crystal & symmetry & system & theory & result \\
\hline
CoNi2Zn & Fm-3m & double counting: fixed, bands: r2scan, kelvin: 600 & r²SCAN+DMFT at 600 K with a fixed double counting & smaller of the magnetic-ion shares of the valence and conduction band edge states in DMFT, taken as 0 when no gap exists or a wide band sets it 0.00 %; site-averaged persistent magnetic moment μ_Co in DMFT 1.36 μ_B \\
SnCoNiO$_{5}$ & Cc & - & r²SCAN+U+rVV10 & density 6.18 g/cm³; formation energy ΔE$_{cp}$ relative to the most competing phases 151 meV atom⁻¹ \\
GaCoMn & P$\bar{3}$m1 & - & r2SCAN & computed band gap 0.00 eV \\
TiPb$_{9}$O$_{11}$ & P4 & - & r²SCAN+rVV10 & bulk elastic modulus 34 GPa \\
CrKTe$_{2}$ & Fd$\bar{3}$m & - & r²SCAN+rVV10 & computed band gap 0.30 eV \\
AlGe$_{2}$N$_{3}$ & Pmn2$_{1}$ & - & r2SCAN & heat of formation -0.51 eV atom⁻¹ \\
Os$_{2}$RuO$_{6}$ & P4$_{2}$/mnm & - & r2SCAN & atomic volume 10.6 Å3/atom \\
Zr$_{2}$Sc$_{6}$S$_{9}$ & P$\bar{3}$1m & - & r²SCAN+rVV10 & rigidity modulus 62 GPa; Young's modulus E 156 GPa \\
In3Ge3Te5 & P1 & - & r²SCAN+rVV10 & net magnetic moment μ 0.00 μB/atom \\
AlSr$_{2}$SbO$_{5}$ & P2$_{1}$ & - & r2SCAN & net magnetic moment μ 0.00 μB/atom \\
Ti6MnAs & Pm-3 & double counting: fixed, bands: pbesol, kelvin: 600 & PBEsol+DMFT at 600 K with a fixed double counting, paramagnetic & gap in the paramagnetic DMFT spectral function 0.0 eV; ratio of the DMFT effective mass to the band mass 1.72; DMFT electronic specific heat coefficient per formula unit 61.9 mJ/(mol K²); DMFT persistent local moment 1.77 μ_B; DMFT instantaneous local magnetic moment 2.65 μ_B \\
IrLaSi & P2$_{1}$3 & - & r2SCAN & net magnetic moment μ 0.00 μB/atom \\